First-principles data

[DFT-PBEsol] filled β-cristobalite-type CsTaN2 (Fd-3m): ΔHf = -0.9 eV atom⁻¹
[DFT-PBEsol] SrBaZrVO6 (F-43m): ΔHf = -3.1 eV atom⁻¹
[DFT-HSE06] CaNi2Pd2Ga6 (Amm2) (remark: doubtful: it includes the strain energy of another functional's geometry): ΔHf = -0.6 eV atom⁻¹
[WC] Mn5Fe2Pt3 (P4/mmm) (remark: doubtful: it includes the strain energy of another functional's geometry): ΔHf = -0.1 eV atom⁻¹